{"formula": "a single Ru adatom on Mo(110) with Ga in a quarter of its top layer", "xc": "r²SCAN+rVV10", "remark": "not checked against measurements; the added element's arrangement is assumed", "lowest hopping diffusion barrier [eV]": 0.970, "adatom–surface atom exchange barrier, E_ex [eV]": 0.892}
{"formula": "isolated W_ad on Ru(0001) with a 1/4 ML S adlayer", "xc": "RPBE", "remark": "not checked against measurements; the added element's arrangement is assumed", "lowest hopping diffusion barrier [eV]": 0.922}
{"formula": "isolated W adatom on Cu(100) with 25% In in the top layer", "xc": "DFT-PBEsol", "remark": "not checked against measurements; the adatom is metastable, as it's lower once it enters or rearranges the surface; it may sink or react before it hops; functionals disagree on its spin; the added element's arrangement is assumed", "lowest hopping diffusion barrier [eV]": 0.645, "adatom–surface atom exchange barrier, E_ex [eV]": 0.100}
{"formula": "single W adatom on a 1.5% biaxially compressed W(110) surface", "xc": "r²SCAN+rVV10", "remark": "not checked against measurements", "lowest hopping diffusion barrier [eV]": 0.957}
{"formula": "a single Ru adatom on Ta(110) under 1.5% of biaxial tension", "xc": "r²SCAN+rVV10", "remark": "not checked against measurements", "lowest hopping diffusion barrier [eV]": 0.700}